DFT results

With DFT-r2SCAN, we obtain for an O atom (bonded to 4 Zn; 3.47 Å from the defect) at an O vacancy (charge +2; the missing O was bonded to 4 Zn; nearest metals Zn at 1.8 Å, Zn at 1.9 Å, Zn at 2.0 Å, Zn at 2.1 Å and Zn at 3.0 Å) in amorphous In-Zn-O with In:Zn = 1:3 (remark: not checked against measurements; a learned potential made the glass; without the cell's charged background, about 0.2 eV higher per unit of positive charge; with the core hole its sign may differ) an initial-state O 1s binding-energy shift (relative to its element's mean in the defect-free film) of 0.34 eV and an initial-state O 1s binding-energy shift (relative to the same atom without the defect) of 0.12 eV.